Simulation summary

Task: estimate the DD-PBE0 on HSE06 geometries result for the point defect Mg_Si in diamond cubic elemental silicon (charge q = 0, electron spin 1, symmetry ≈ C_3v).
Answer: net spin on all the Mg atoms 0.20 electrons and net spin on all the Si atoms 1.80 electrons

Task: estimate the PBEsol on HSE06 geometries result for a vacancy of Mg in MgO (space group Fm-3m) (charge +1, spin 3/2, about C2v symmetry) (remark: HSE06, which gave the structure, may spread the hole too far).
Answer: net spin on all the Mg atoms -0.04 electrons and net spin on all the O atoms 3.04 electrons

Task: estimate the DD-PBE0 on HSE06 geometries result for Mg on Sn's site in rutile SnO2 (space group P42/mnm) (charge +1, spin 3/2, about Cs symmetry) (remark: a lower, rearranged state exists; the ground state is unsure).
Answer: net spin on all the Mg atoms -0.01 electrons, net spin on all the O atoms 3.06 electrons and net spin on all the Sn atoms -0.04 electrons

Q: What does DFT-HSE06 give for the point defect Mg_Si in low quartz (silicon(IV) oxide) (q = -1, S = 1/2, approximately C1 symmetry) (remark: HSE06, which gave the structure, may spread the hole too far)?
A: The net spin on all the Mg atoms is -0.01 electrons, the net spin on all the O atoms is 1.01 electrons and the net spin on all the Si atoms is -0.01 electrons.

Task: estimate the PBEsol on HSE06 geometries result for the point defect Mg_Ti in tetragonal strontium titanium trioxide (space group I4/mcm) (q = -1, S = 1/2, approximately C1 symmetry) (remark: this charge is never the stable one; some of the distortion may be the host's own).
Answer: net spin on all the Mg atoms 0.00 electrons, net spin on all the O atoms 1.06 electrons, net spin on all the Sr atoms -0.01 electrons and net spin on all the Ti atoms -0.05 electrons

Task: estimate the DFT-HSE06 result for a nearest-neighbor Mg_Si–O_N pair in beta-trisilicon tetranitride (charge state 0, total spin 1/2, N site with CN = 3 (avg. N–Si 1.74 Å), point group ≈ C1).
Answer: net spin on all the Mg atoms 0.00 electrons, net spin on all the N atoms 0.99 electrons, net spin on all the O atoms 0.00 electrons and net spin on all the Si atoms 0.01 electrons